Computed values

zinc-blende AlAs (F-43m), at 8 GPa; DFT-PBEsol; incompressibility 104 GPa; vs lab value: AlAs (zincblende, F-43m) at ambient pressure: bulk modulus = 77 GPa
GaAlN2 (P4/mmm); PET-OMat-S (machine-learned potential); lowest optical phonon frequency at Γ (imaginary shown as negative) 218.9 cm^-1; direction-averaged lattice contribution to the thermal conductivity at 300 K 18.41 W/mK; in-plane (⊥ c) lattice thermal conductivity at 300 K 20.29 W/mK; lattice thermal conductivity κ_L along c at 300 K 14.65 W/mK; mean phonon thermal conductivity κ_ph at 300 K, excluding phonon-isotope scattering 18.53 W/mK
ScAlN2 (P-4m2); GW (G0W0@PBE); calculated band gap 3.15 eV
antifluorite Na2Se (Fm-3m), -1% biaxial strain in the (110) plane; DFT-PBEsol; calculated minimum direct band gap 2.000 eV